{"formula": "calcium metagermanate (CaGeO3)", "sg": "R-3, No. 148", "xc": "r2SCAN", "electron effective mass [m_e]": 0.44}